DFT results

[r2SCAN] GeNiPd in P4/nmm, #129, relaxed using the r2SCAN functional: (ρ₀λ)_a, constant mean free path = 25.5 ×10⁻¹⁶ Ω m², resistivity–mean free path product for transport along c, constant-λ approximation = 30.8 ×10⁻¹⁶ Ω m², constant-mean-free-path ρλ (harmonic mean over the three principal axes) = 27.0 ×10⁻¹⁶ Ω m²
[LAK] L10 PtZn in P4/mmm, r2SCAN structure: (ρ₀λ)_a, constant mean free path = 12.7 ×10⁻¹⁶ Ω m², resistivity–mean free path product for transport along c, constant-λ approximation = 8.07 ×10⁻¹⁶ Ω m², constant-mean-free-path ρλ (harmonic mean over the three principal axes) = 10.7 ×10⁻¹⁶ Ω m²
[LAK] Ni2Ga3 in P-3m1 (remark: not checked against measurements): (ρ₀λ)_a, constant mean free path = 12.2 ×10⁻¹⁶ Ω m², resistivity–mean free path product for transport along c, constant-λ approximation = 20.0 ×10⁻¹⁶ Ω m², directionally averaged resistivity–mean free path product, constant-λ approximation = 14.0 ×10⁻¹⁶ Ω m²
[LAK] NiSb₃ in Im3̄, #204, relaxed using the r2SCAN functional: ρ₀λ figure of merit in the constant-mean-free-path approximation = 17.1 ×10⁻¹⁶ Ω m²